Simulation summary

Task: estimate the r²SCAN+rVV10 result for TlCr2Te4 in R-3m.
Answer: Cr–Te nearest-neighbor distance 2.74 Å and Tl–Te nearest-neighbor distance 3.36 Å

Task: estimate the r²SCAN result for Rh4SiSb3 in #6.
Answer: DOS at the Fermi level 0.34 per eV per atom

Task: estimate the r²SCAN+U+rVV10 result for Cs2AgCrBr6 in #225.
Answer: mean-field ordering temperature 23 K, Θ_CW -68 K, spin wave (SW) bandwidth W_SW 7.8 meV and speed of the fastest magnons 6.3 km s⁻¹

Q: What does r²SCAN give for TaCuGa in I4/mmm?
A: The mean Bader basin volume V_Bader of Ta is 16.1 Å³, the mean Bader basin volume V_Bader of Cu is 12.6 Å³ and the mean Bader basin volume V_Bader of Ga is 15.2 Å³.